Calculated properties

formula  space group  system  theory  result
TiW3  Immm  -  G0W0 from r2SCAN  τ$_{e}$ at 2 eV (G₀W₀) 11.9 fs; electron IMFP at 2 eV (G0W0) 7.5 nm; electron IMFP at 5 eV (G0W0) 1.1 nm; quasihole lifetime at 2 eV from one-shot GW 5.8 fs; inelastic scattering length of holes at 2 eV in the G0W0 approximation 1.8 nm
Ti$_{4}$As$_{3}$  I$\bar{4}$3d  start: r²SCAN  G0W0 from r2SCAN  τ$_{e}$ at 2 eV (G₀W₀) 3.1 fs; electron IMFP at 2 eV (G0W0) 0.4 nm; quasihole lifetime at 2 eV from one-shot GW 5.2 fs; inelastic scattering length of holes at 2 eV in the G0W0 approximation 1.6 nm; electron IMFP at 5 eV (G0W0) 0.3 nm
Y$_{2}$ScCS$_{2}$  P6$_{3}$/mmc  start: r²SCAN  G0W0 from r2SCAN  τ$_{e}$ at 2 eV (G₀W₀) 3.5 fs; electron IMFP at 2 eV (G0W0) 0.7 nm; quasihole lifetime at 2 eV from one-shot GW 7.1 fs; inelastic scattering length of holes at 2 eV in the G0W0 approximation 1.4 nm; electron IMFP at 5 eV (G0W0) 0.5 nm
TiAl3  I4/mmm  -  G0W0 from r2SCAN  τ$_{e}$ at 2 eV (G₀W₀) 6.2 fs; electron IMFP at 2 eV (G0W0) 1.4 nm; electron IMFP at 5 eV (G0W0) 0.8 nm; quasihole lifetime at 2 eV from one-shot GW 6.1 fs; inelastic scattering length of holes at 2 eV in the G0W0 approximation 3.5 nm
half-Heusler TiNiSb  -  -  G0W0 from r2SCAN  τ$_{e}$ at 2 eV (G₀W₀) 1.2 fs; electron IMFP at 2 eV (G0W0) 0.6 nm; electron IMFP at 5 eV (G0W0) 0.8 nm; quasihole lifetime at 2 eV from one-shot GW 8.3 fs; inelastic scattering length of holes at 2 eV in the G0W0 approximation 2.0 nm
Zn$_{3}$Al  P4/mmm  -  G0W0 from r2SCAN  τ$_{e}$ at 2 eV (G₀W₀) 18.0 fs; electron IMFP at 2 eV (G0W0) 29.1 nm; electron IMFP at 5 eV (G0W0) 5.6 nm; quasihole lifetime at 2 eV from one-shot GW 11.9 fs; inelastic scattering length of holes at 2 eV in the G0W0 approximation 16.1 nm
Lu$_{2}$Y  P6/mmm  start: r²SCAN  G0W0 from r2SCAN  τ$_{e}$ at 2 eV (G₀W₀) 3.3 fs; electron IMFP at 2 eV (G0W0) 0.9 nm; quasihole lifetime at 2 eV from one-shot GW 1.6 fs; inelastic scattering length of holes at 2 eV in the G0W0 approximation 0.7 nm; electron IMFP at 5 eV (G0W0) 0.4 nm
PdAg3H  P4/mmm  -  G0W0 from r2SCAN  τ$_{e}$ at 2 eV (G₀W₀) 12.3 fs; electron IMFP at 2 eV (G0W0) 14.7 nm; electron IMFP at 5 eV (G0W0) 2.8 nm; quasihole lifetime at 2 eV from one-shot GW 13.0 fs; inelastic scattering length of holes at 2 eV in the G0W0 approximation 3.7 nm
AlB2-type TaB2  P6/mmm  -  G0W0 from r2SCAN  τ$_{e}$ at 2 eV (G₀W₀) 9.4 fs; electron IMFP at 2 eV (G0W0) 9.0 nm; electron IMFP at 5 eV (G0W0) 2.1 nm; quasihole lifetime at 2 eV from one-shot GW 13.0 fs; inelastic scattering length of holes at 2 eV in the G0W0 approximation 11.7 nm
HfTa$_{4}$AlGe$_{2}$  I4/mcm  start: r²SCAN  G0W0 from r2SCAN  τ$_{e}$ at 2 eV (G₀W₀) 12.6 fs; electron IMFP at 2 eV (G0W0) 4.4 nm; quasihole lifetime at 2 eV from one-shot GW 6.3 fs; inelastic scattering length of holes at 2 eV in the G0W0 approximation 1.2 nm; electron IMFP at 5 eV (G0W0) 0.6 nm
TiNiPt$_{2}$  P4/mmm  -  G0W0 from r2SCAN  τ$_{e}$ at 2 eV (G₀W₀) 3.1 fs; electron IMFP at 2 eV (G0W0) 1.6 nm; electron IMFP at 5 eV (G0W0) 1.1 nm; quasihole lifetime at 2 eV from one-shot GW 6.6 fs; inelastic scattering length of holes at 2 eV in the G0W0 approximation 1.7 nm
BeAlB4  P6/mmm  -  G0W0 from r2SCAN  τ$_{e}$ at 2 eV (G₀W₀) 16.9 fs; electron IMFP at 2 eV (G0W0) 23.1 nm; electron IMFP at 5 eV (G0W0) 4.9 nm; quasihole lifetime at 2 eV from one-shot GW 13.9 fs; inelastic scattering length of holes at 2 eV in the G0W0 approximation 15.6 nm
TaNbMoSi6  P2  start: r²SCAN  G0W0 from r2SCAN  τ$_{e}$ at 2 eV (G₀W₀) 13.8 fs; electron IMFP at 2 eV (G0W0) 4.1 nm; quasihole lifetime at 2 eV from one-shot GW 11.9 fs; inelastic scattering length of holes at 2 eV in the G0W0 approximation 3.4 nm; electron IMFP at 5 eV (G0W0) 1.3 nm
CdIn  P4/mmm  -  G0W0 from r2SCAN  τ$_{e}$ at 2 eV (G₀W₀) 13.7 fs; electron IMFP at 2 eV (G0W0) 22.8 nm; electron IMFP at 5 eV (G0W0) 4.5 nm; quasihole lifetime at 2 eV from one-shot GW 10.8 fs; inelastic scattering length of holes at 2 eV in the G0W0 approximation 15.0 nm
VCoAs  F$\bar{4}$3m  -  G0W0 from r2SCAN  τ$_{e}$ at 2 eV (G₀W₀) 1.7 fs; electron IMFP at 2 eV (G0W0) 0.6 nm; electron IMFP at 5 eV (G0W0) 1.3 nm; quasihole lifetime at 2 eV from one-shot GW 6.3 fs; inelastic scattering length of holes at 2 eV in the G0W0 approximation 1.4 nm
InSn$_{2}$Se$_{4}$  R$\bar{3}$m  start: r²SCAN  G0W0 from r2SCAN  τ$_{e}$ at 2 eV (G₀W₀) 11.7 fs; electron IMFP at 2 eV (G0W0) 4.9 nm; quasihole lifetime at 2 eV from one-shot GW 5.3 fs; inelastic scattering length of holes at 2 eV in the G0W0 approximation 2.3 nm; electron IMFP at 5 eV (G0W0) 1.0 nm